Simulation summary

- Ag₂SiSe₃(010) surface [Cmc2₁]: r²SCAN specific surface energy 0.21 J/m^2
- V3Ga2N [P4132], (221) surface: r2SCAN+rVV10 specific surface energy 2.23 J/m^2
- TiV4W [F-43m], (110) surface: r²SCAN specific surface energy 2.78 J/m^2
- W3GaAl3Ge2 [C2], (20-1) surface: r²SCAN specific surface energy 1.93 J/m^2
- Mn₃Co₂(0001) surface [R3̄m]: r²SCAN specific surface energy 2.34 J/m^2
- KSbTeO₆(0001) surface [P3̄1c]: r²SCAN specific surface energy 0.36 J/m^2
- Nb3N [Pnma], (102) surface: r²SCAN specific surface energy 2.44 J/m^2
- VSe₂I₂(112̄) surface [C2/m]: r2SCAN+D4 specific surface energy 0.14 J/m^2